intermetallic CaMgLaAg in P4mm, substitutional In impurity at the Mg site, 1/8 substitution by OFR2 (remark: doubtful: it includes the strain energy of another functional's geometry) => substitution energy -1.0 eV
NbMoAg2Al4 in Pmm2, neutral Al vacancy (site 4 of 4), 32-atom cell by HSE12 => DOS within ~0.4 eV of EF 0.470 states/eV per atom
K₂S₂O₅(010) in P2₁/m, film thickness 6.1 Å by SevenNet-l3i5 (machine-learned potential) => specific surface energy 0.3 J m-2
Sn₂GeSe₆ in C2/m, atomically thin sheet, 1-layer-thick film by rev-vdW-DF2 => calculated Eg^dir 0.317 eV
CaGe₂As₂ in R-3m by HSE06 hybrid DFT => DOS within ~0.2 eV of EF 0.035 states/eV per atom
intermetallic V₁₁Ru in Immm by r2SCAN meta-GGA => lattice constant a 4.221 Å, b lattice parameter 5.963 Å, unit cell dimension c 12.59 Å, density 6.934 g/cm3, average distance from each atom to its closest neighbor 2.550 Å, shortest nearest-neighbor distance 2.540 Å
intermetallic LaScCuNi₃ in P3m1 by BEEF-vdW => V/N 18 Å^3/atom
intermetallic Sc₂Pt₂Ga₃Al(010) in Cm, film thickness 6.3 Å by r2SCAN+SOC (remark: doubtful: it includes the strain energy of another functional's geometry) => specific surface energy 1.7 J m-2
barium magnesium manganese selenide (BaMg₂MnSe₄) in Cmcm, neutral interstitial Kr atom, supercell size: 32 atoms by r2SCAN meta-GGA => largest atomic shift in the host crystal 1.608 Å
glaserite-type Rb₃NaRu₂O₈, neutral vacancy on the O sublattice (2-fold site), supercell size: 42 atoms by r2SCAN meta-GGA => M_tot per cell 12 Bohr magnetons, maximum local spin moment 1.014 Bohr magnetons
ordered Cd₀.₇₅Hg₀.₂₅S(010) in Pmn2₁, film thickness 14.3 Å by r2SCAN meta-GGA => calculated Eg^dir 1.425 eV
iridium platinum antimonide (IrPt₃Sb₈) in R-3, (0001) surface, film thickness 11.2 Å by MS-B86bl => workfunction 4.4 eV